With r²SCAN with HSE06 band edges, we obtain for a S_P center in InSiP3 (Pnma, No. 62) (4c site at fractional coordinates (0.13, 0.25, 0.1), growth optimized for forming this defect) a defect formation energy of the +1 charge state for E_F at the valence band edge of 0.45 eV, a defect formation energy of the 0 charge state for E_F at the valence band edge of 0.95 eV and a defect formation energy of the -1 charge state for E_F at the valence band edge of 1.64 eV.
With r²SCAN+rVV10, we obtain for the (010) surface of RbAuUSe3 (Cmcm) (ending in half a plane of Rb over 2 Se) a filled surface-state level above E_v of 0.12 eV and an average surface stress (f_xx + f_yy)/2 (positive in tension) of -0.1 N/m.
With r²SCAN+rVV10, we obtain for a (001)-oriented YMgScSe4 surface (Imma, No. 74) (outermost layer half a plane of Mg, subsurface Sc2Se4, from the bulk band edges) an electron affinity of 4.47 eV.
Calculations on a small electron polaron in Sc2W3O12 (Pbcn, No. 60) with r2SCAN meta-GGA yield a self-trapping energy of 0.54 eV, an E_c − E_t of 1.84 eV, a distortion energy E_dist of 1.30 eV and a migration barrier of 0.22 eV.
Calculations on a (100)-oriented FeRh2S4 surface (Fd-3m, No. 227) (outermost layer 2 S, subsurface 2 Rh) with r2SCAN meta-GGA yield an E_vac − E_F of 5.43 eV.
With r²SCAN with HSE06 band edges, we obtain for a Cu_i center in ilmenite-type CuVO3 (R-3, No. 148) (under the most favorable growth conditions for the defect) a defect formation energy of the +1 charge state for E_F at the valence band edge of 1.38 eV and a defect formation energy of the 0 charge state for E_F at the valence band edge of 2.43 eV.
Calculations on a Ga_V center in GaVO4 (Cmcm, No. 63) with r²SCAN with HSE06 band edges yield an unpaired-electron count n_unp at a net charge of +1 of 1, an unpaired-electron count n_unp at a net charge of 0 of 0.00, an unpaired-electron count n_unp at a net charge of -1 of 1 and an unpaired-electron count n_unp at a net charge of -2 of 0.00.
Calculations on O vacancy in NdB3O6 (C2/c) (site 8f at 0.11 0.11 0.71) with DD-RSH-CAM (remark: further charges may be stable; 4f levels left out) yield a transition level ε(0/2+) measured from the VBM of 5.39 eV, a transition level ε(0/2+) measured down from the CBM of 4.19 eV, a transition level ε(2-/0) measured from the VBM of 7.79 eV and a transition level ε(2-/0) measured down from the CBM of 1.79 eV.
With r²SCAN+rVV10 with HSE06 band edges, we obtain for a V_Si center in BiSiTe3 (P-31m, No. 162) (remark: further charges may be stable) an unpaired-electron count n_unp at a net charge of +2 of 0.00, an unpaired-electron count n_unp at a net charge of 0 of 0.00, an unpaired-electron count n_unp at a net charge of -2 of 0.00, an unpaired-electron count n_unp at a net charge of -3 of 1 and an unpaired-electron count n_unp at a net charge of -4 of 0.00.
Calculations on the (10-10) surface of Pt2Si (P-62m) (ending in Pt over Si) with r2SCAN meta-GGA yield a perpendicular relaxation of the outermost platinum atoms away from the slab's central plane of -0.15 Å.
Calculations on S on N's site in La(CN2)Cl (P21/m) (site 2e at 0.12 0.25 0.88) with HSE06 hybrid DFT yield a transition level ε(-/+) measured from the VBM of 3.07 eV and a transition level ε(-/+) measured down from the CBM of 1.60 eV.
Calculations on a P_i center in wurtzite BP (P6_3mc, No. 186) (under the most favorable growth conditions for the defect) with r²SCAN with HSE06 band edges yield a defect formation energy of the +1 charge state for E_F at the valence band edge of 6.78 eV, a defect formation energy of the 0 charge state for E_F at the valence band edge of 7.53 eV and a defect formation energy of the -1 charge state for E_F at the valence band edge of 8.38 eV.
Calculations on a Mg_Sc center in Rb2YScTe4 (P2/m, No. 10) with HSE06 hybrid DFT yield a transition level ε(-/0) measured from the VBM of 0.04 eV and a transition level ε(-/0) measured down from the CBM of 1.72 eV.
Calculations on a random mixed crystal of Ga0.754In0.246P (F-43m, No. 216) with HSE06 hybrid DFT yield a calculated E_g (with SOC) of 2.24 eV, a calculated E_g (direct) of 2.35 eV and a calculated E_g bowing factor of 0.12 eV.
With r2SCAN meta-GGA, we obtain for a (103)-oriented SrNi2As2 surface (I4/mmm, No. 139) (outermost layer Ni, subsurface As) a perpendicular relaxation of the outermost nickel atoms away from the slab's central plane of -0.53 Å.
With r²SCAN+rVV10, we obtain for a self-trapped hole polaron in Hg2ZnTe3 (Cc, No. 9) (remark: no self-trapped carrier was found) a self-trapping energy of 0.00 eV.
Calculations on a neutral V_Se center in Sc2O2(SeO3) (P2_1/c, No. 14) (selenium chemical potential at its upper limit) with r2SCAN meta-GGA yield an energy of formation of 5.43 eV.
With r2SCAN meta-GGA, we obtain for the (10-10) surface of KLiBeF4 (P63) (ending in LiBeF2 over F, from the bulk band edges) an E_vac − E_VBM of 9.05 eV.
Calculations on Te on Zn's site in MgZnTe2 (I-42d) (in the growth that favours it most) with r²SCAN+rVV10 with HSE06 band edges yield a defect formation energy with E_F halfway between the VBM and CBM of 1.75 eV.
Calculations on the (Mg_In + Zn_In) complex in bixbyite In2O3 with PBE0 yield a transition level ε(2-/0) measured from the VBM of 2.11 eV.
With r²SCAN+rVV10 with HSE06 band edges, we obtain for interstitial Cu in α-SnO (P4/nmm) (in the growth that favours it most) a defect formation energy of the +1 charge state for E_F at the valence band edge of 1.71 eV and a defect formation energy of the 0 charge state for E_F at the valence band edge of 1.97 eV.
With HSE06 hybrid DFT, we obtain for an O_Sb center in CdAlSbS (R3m, No. 160) (remark: further charges may be stable) a transition level ε(-/+) measured from the VBM of 1.02 eV and a transition level ε(-/+) measured down from the CBM of 0.03 eV.
Calculations on the (001) surface of VWP4 (Cm) (ending in half a plane of P over V) with r2SCAN meta-GGA yield an E_vac − E_F of 4.39 eV.
Calculations on the (100) surface of Ni3O4 (Fd-3m) (ending in half a plane of Ni over Ni2O4) with r2SCAN meta-GGA yield an E_vac − E_F of 5.49 eV.